We ran DFT (PBEsol) on NaHgSe (C2/m) and found that its lowest zone-center optical phonon frequency (negative if imaginary) is 40.04 cm⁻¹. We ran SCAN+rVV10 on Hf₂MnFeIr₂Al₂ (P4̄m2) and found that its electronic density of states near the Fermi level (within about 0.2 eV) is 0.595 states/eV per atom, its spin polarization near the Fermi level is -5.80 % and its largest local spin magnetic moment μ_spin is 3.353 Bohr magnetons.